Formula; Space group; System; Method; Remark; Result
reaction Ta(N(CH3)2)* → Ta* + N(CH3)2* on N-terminated ε-TaN(10-11); -; -; optB88-vdW//rev-vdW-DF2; this method puts whole depositions too far uphill; surface reaction energy ΔE, each adsorbate in its own cell 0.35 eV
diamond-cubic germanium; -; vacancy, spin magnetic moments of 1 and 2 μB in charge states -1 and -2, respectively, metastable in charge state -1; DFT-HSE06; "the spin is unsure; less sure for a partly filled level; depends on the cell's size"; "trap level Et − Ev (-2/-1) 0.33 eV; trap depth Ec − Et (-2/-1) 0.46 eV"
SiH₃OCH(CH₃)₂ adsorbed on C49 TiSi₂(021) with Si termination (a < c < b setting); -; -; rev-vdW-DF2; this method missed its lab check; "E_ads (negative if bound) -0.59 eV; formation energy relative to CH₄(g), H₂O(g), SiH₄(g) and H₂(g) 0.85 eV"
a-SiO₂ slab with 4.1 surface OH per nm²; -; "reaction O-[C3H9Si]* + MoCl5 → O-MoCl4* + [C3H9Si]Cl at a full inhibitor layer of (dimethylamino)trimethylsilane (bound by SiMe3(NMe2) + H* → SiC3H9* + C2H7N; 2.8 per nm²), in-plane cell area 1.45 nm²"; r2SCAN+rVV10; "one patch of a glass that a learned potential made; the slab has a lower form"; "QTAIM charge of the reacting O atom at the transition state -1.39 e; QTAIM charge of the reacting Si atom at the transition state 2.85 e; QTAIM charge of the reacting Mo atom at the transition state 2.25 e; QTAIM charge of the reacting Cl atom at the transition state -0.50 e"
hydroxylated monoclinic ZrO2(-111), with 4.5 bridging OH per nm²; -; "reaction MoCl5 → MoCl4* + Cl* at a full inhibitor layer of acetic acid (bound by AcOH + OH* → C2H3O2* + H2O; 4.5 per nm²), 1.33 nm² cell"; r2SCAN+rVV10; "an unconfirmed saddle; other bonds change too"; "TS bond length of the reacting Mo–O pair 2.66 Å; TS bond length of the reacting Cl–Zr pair 3.11 Å; TS bond length of the reacting Mo–Cl pair 2.33 Å; TS bond length of the reacting O–Zr pair 2.42 Å"
the first transition state in the aqueous cleavage of the Si-N bond of Si(NHSiH3)2F-NHSiH3 (a cluster model of silicon nitride) by water (helped by NH4⁺); -; "3 further explicit waters, etchant at 1 mol/L, associative path; at this point: Si-O forms"; B3LYP-D4/C-PCM; -; "Si–N distance to the leaving group 1.711 Å; magnitude of the imaginary wavenumber 42 cm⁻¹; forming Si–O bond distance 2.575 Å; bond angle between the attacking and departing groups 80 °"
a-HfO₂ slab with 6.7 surface OH per nm²; -; "HfI4 adsorbed on a full inhibitor layer of aniline (bound by aniline + OH* → C6H6N* + H2O; 4.2 per nm²), less one molecule per cell,, in-plane cell area 1.19 nm²"; rev-vdW-DF2//r2SCAN+rVV10; "not checked against measurements; one patch of a glass that a learned potential made"; ΔE_ads for the molecularly adsorbed state (negative = stable) -0.55 eV
gaseous Al2(C7H13N2)2(Me)4 in the saturated vapor over solid Al2(C7H13N2)2(Me)4 (C7H13N2 has SMILES CC(C)[N-]C1=NCCC1); -; molecular solid, P21/c, 2 f.u. per primitive cell; r2SCAN+rVV10//rev-vdW-DF2; "the same calculation in rev-vdW-DF2 missed its lab check on differences between like compounds; melting and decomposition are ignored"; yi at T_sat(1 Torr) 0.00091
gas-phase dissociation RuMeF3 → RuF3 + CH3; -; -; PBE0-D3(BJ)//ωB97X-D3(BJ); "not checked against measurements; a ground state's spin is unsure"; bond strength (BDE, 0 K) 2.04 eV
diamond cubic silicon; Fd3̄m; F interstitial, Δμi = 0 for all elements, relative to the elemental phases; rev-vdW-DF2 with HSE06 band edges; "a lower state may be missing; not checked against measurements"; "formation energy with the Fermi level at midgap -1.71 eV; ground-state defect charge for EF − EV = Eg/2 1 e"
one Al dopant at a first-layer Mo lattice site of the Mo(110) slab; -; -; rev-vdW-DF2; this method missed its lab check on pure metals; "E_sub (Al replacing Mo, solid Al and Mo as references) -1.32 eV; segregation energy relative to the equivalent site 4.4 Å below the surface (negative if this site is favored) -0.78 eV"
gas-phase reaction La(iPr)3 → La(iPr)2 + iPr; -; -; a collision-limit estimate on ωB97M(2)//PBE0-D3(BJ); not checked against measurements; "log10(k∞,max/s⁻¹) at 200 °C -7.3; log10(k∞,max/s⁻¹) at 300 °C -2.5; log10(k∞,max/s⁻¹) at 400 °C 0.8"